formula & symmetry & theory & result \\
\hline
Co$_4$Sn$_5$ & #12 & r2SCAN & heat of formation 0.06 eV/atom \\
Li$_2$Mn$_4$FeAlO$_8$ & #9 & r2SCAN+U & modulus of rigidity (G) 35 GPa; Young's modulus of elasticity 93 GPa \\